Calculated properties

formula	space group	system	theory	remark	top zone-centre optical mode [1/cm]
orthorhombic Mo₂RuAl	Immm, no. 71	-	GGA-PBEsol	without LO-TO splitting	346
orthorhombic GaInNAs	Pmn2₁, no. 31	under biaxial strain of -3% in the (001) plane	GGA-PBEsol	without LO-TO splitting	575
tetragonal Mg₄RhAg	P4/mmm, no. 123	1.5 GPa	r²SCAN	without LO-TO splitting	349
monoclinic PtPbS₂Se	C2/m, no. 12	-	rVV10	without LO-TO splitting	305